Calculated properties

We ran r2SCAN+U on tetragonal UCs2IBr5 (space group I4mm, no. 107) and found that its theoretical E_gap is 1.66 eV.
When monoclinic V6SrO11 (space group Cc, no. 9) is calculated with r2SCAN+U, the principal EFG component Vzz at the Sr site is -6.00 ×10²¹ V/m², the (Vxx − Vyy)/Vzz at the Sr site is 0.14, the absolute value of the nuclear quadrupole coupling constant of strontium is 44.3 MHz and the maximum strontium nuclear quadrupole resonance (NQR) frequency is 7.37 MHz.